DFT results

According to r2SCAN-L, ordered CdS₀.₇₅Se₀.₂₅ (space group I4/mmm, no. 139) (uniaxial strain ε = -2% along [100]) has an energy relative to the unstrained structure of 4.279 meV/atom and a uniaxial stress (tension positive) of -2.307 GPa. At the LDA level, ordered Cd₀.₇₅Zn₀.₂₅S₀.₇₅Te₀.₂₅ (space group Pm, no. 6) (-1% equibiaxial strain in (010)) shows an energy relative to the unstrained structure of 1.377 meV/atom and an average in-plane stress (tensile positive) of -0.885 GPa. According to r2SCAN, Cu₄BaAs₂ (space group Cmmm, no. 65) (-1.2% equibiaxial strain in (100)) (remark: doubtful) has an energy relative to the unstrained structure of 2.218 meV/atom. According to r2SCAN+D4, CdS (space group P4₂/mnm, no. 136) (-3.6% strain along [110], no Poisson relaxation) has an energy relative to the unstrained structure of 7.601 meV/atom and a uniaxial stress (tension positive) of -2.586 GPa. According to PET-OMat-S (machine-learned potential), hexagonal delafossite CuYO₂ (uniaxial strain ε = -0.8% along [0001]) has an energy relative to the unstrained structure of 0.677 meV/atom and a uniaxial stress (tension positive) of -1.712 GPa. According to PBEsol, MgZnSeTe (space group R3m) (+0.8% biaxial strain in the (0001) plane) has an energy relative to the unstrained structure of 0.793 meV/atom and an average in-plane stress (tensile positive) of 0.747 GPa. According to BEEF-vdW, geikielite (MgTiO3) (space group R-3) (+1% biaxial strain in the (11-20) plane) has an energy relative to the unstrained structure of 1.680 meV/atom and an average in-plane stress (tensile positive) of 2.796 GPa. According to PET-OMAD-S+D3(BJ) (machine-learned potential), TaInO₄ (space group Cmmm, no. 65) (+1.5% equibiaxial strain in (001)) has an energy relative to the unstrained structure of 5.289 meV/atom and an average in-plane stress (tensile positive) of 4.595 GPa. According to PET-OMat-S (machine-learned potential), monoclinic TaBiBa₂O₆ (+2% equibiaxial strain in (100)) has an energy relative to the unstrained structure of 9.946 meV/atom and an average in-plane stress (tensile positive) of 4.727 GPa. According to GFN1-xTB (tight binding), δ′-Ti₂N (-1% equibiaxial strain in (001)) has an energy relative to the unstrained structure of 1.630 meV/atom and an average in-plane stress (tensile positive) of -2.303 GPa. At the r2SCAN level, K2CaH3F (space group Immm) (+0.5% biaxial strain in the (001) plane) shows an energy relative to the unstrained structure of 0.213 meV/atom and an average in-plane stress (tensile positive) of 0.348 GPa. According to mBEEF, hexagonal delafossite CuScO₂ (+3.38% shear, axes [0001] and [11-20]) has an energy relative to the unstrained structure of 1.407 meV/atom and a shear stress of 0.939 GPa.